Q: What does PBEsol give for CaZr2Ir2 (I4/mmm) ((001)-plane biaxial strain: +1.5%)?
A: The density of states within about 0.2 eV of the Fermi energy is 0.747 states/eV per atom, the ΔE vs. the undeformed cell is 4.702 meV/atom and the average of the two in-plane principal stresses (tension taken as positive) is 2.230 GPa.

Task: estimate the PBEsol result for Ta2Ru3C2N3 (P3m1).
Answer: density of states within about 0.2 eV of the Fermi energy 0.496 states/eV per atom

Task: estimate the HSE06 result for InBiS2 (P2/c) (in the AlBiS2 lattice).
Answer: density of states within about 0.2 eV of the Fermi energy 0.086 states/eV per atom

Q: What does PBEsol give for NbMo2Pt (P42/mmc)?
A: The density of states within about 0.2 eV of the Fermi energy is 1.161 states/eV per atom, the G_Hill is 95.36 GPa, the Young's modulus (Voigt–Reuss–Hill average) is 255.5 GPa, the C11 is 502.2 GPa, the C12 is 159.2 GPa and the C13 is 151.1 GPa.

Q: What does LDA give for SrCuGe3 (I4mm)?
A: The density of states within about 0.2 eV of the Fermi energy is 0.224 states/eV per atom.

Q: What does MS-PBEl give for NbAu2 (P6/mmm) (pressurized to 8 GPa)?
A: The density of states within about 0.2 eV of the Fermi energy is 0.289 states/eV per atom and the average Fermi velocity is 6.942 10⁵ m/s.

Task: estimate the LDA result for Ti3Mo5 (Cmmm).
Answer: density of states within about 0.2 eV of the Fermi energy 1.255 states/eV per atom

Task: estimate the r²SCAN+rVV10 result for Na2NiZnO4 (P2/m).
Answer: density of states within about 0.2 eV of the Fermi energy 0.266 states/eV per atom

Task: estimate the MS-PBEl result for Fe5Ga (Cmmm) (+1.6% biaxial strain in the (001) plane).
Answer: density of states within about 0.2 eV of the Fermi energy 0.568 states/eV per atom, spin polarization near the Fermi level -17.31 % and largest atomic spin magnetic moment 2.596 μB

Q: What does PBEsol+SOC give for LaScS2 (R-3m)?
A: The density of states within about 0.2 eV of the Fermi energy is 0.519 states/eV per atom and the average Fermi velocity is 5.699 10⁵ m/s.

Task: estimate the OFR2 result for Ga3Sb2 (P-3m1).
Answer: density of states within about 0.2 eV of the Fermi energy 0.355 states/eV per atom

Task: estimate the r2SCAN result for TiRh2Al3 (P4/mmm) ((001)-plane biaxial strain: +0.75%).
Answer: density of states within about 0.2 eV of the Fermi energy 0.374 states/eV per atom, ΔE vs. the undeformed cell 1.197 meV/atom and average of the two in-plane principal stresses (tension taken as positive) 1.830 GPa